## hexagonal tantalum niobium nitride (TaNb2N3) (P-6m2, #187), tungsten on the tantalum site, sublattice concentration 1/4
PET-OMat-S (machine-learned potential) results
energy of substitution: 1.59 eV

## rhombohedral zirconium tungsten titanium carbide (ZrWTi2C4) (R-3m, #166), (11-20) surface plane, slab thickness = 6.2 Å
r²SCAN+rVV10 results
remark: doubtful: it includes the strain energy of another functional's geometry
γ_surf: 3.53 J/m2

## orthorhombic hafnium niobium titanium oxide (HfNb2TiO8) (Pmmm, #47)
r²SCAN results
density of electronic states g(E) within roughly 0.4 eV on either side of the Fermi level: 0.391 states/eV per atom

## tetragonal barium bismuth niobium oxide (Ba2BiNbO6) (I4/m, #87)
SevenNet-0+D3(BJ) (machine-learned potential) results
formation energy per atom: -2.55 eV/atom

## L12 LaPb3 (Pm-3m, #221)
PBE+D3(BJ) results
calculated band-gap energy: 0.00 eV
experiment: band gap 0 eV (Cu3Au type, a metal, no gap)

## trigonal WMoS2Te2 (P3m1, #156), phosphorus on the tellurium site (next to 3 W), sublattice concentration 1/8
PBE+D3(BJ) results
energy of substitution: 0.11 eV

## SnIn2GeO6 (R3)
GGA-PBE results
average volume per atom: 13.5 Å3/atom

## hcp yttrium
LDA results
density of electronic states g(E) within roughly 0.2 eV on either side of the Fermi level: 1.959 states/eV per atom
mean Fermi speed: 2.562 10⁵ m/s

## monoclinic titanium vanadium silicide (TiVSi4) (C2, #5)
LDA results
density of electronic states g(E) within roughly 0.4 eV on either side of the Fermi level: 0.489 states/eV per atom

## C15 SrIr2, ruthenium on the iridium site, Ru doping level: 25%
LAK results
remark: doubtful: the average over energy may be far from the value at the Fermi level itself, and can even change the other way
density of electronic states g(E) within roughly 0.4 eV on either side of the Fermi level: 0.855 states/eV per atom

## Li5NCl2 (R-3m), (11-20) surface, 3.6 Å film
HSE results
calculated band-gap energy: 2.06 eV

## trigonal GaBSb2 (11-20) (P3m1, #156), slab thickness = 4.0 Å
optB88-vdW results
CBM depth below vacuum: 4.30 eV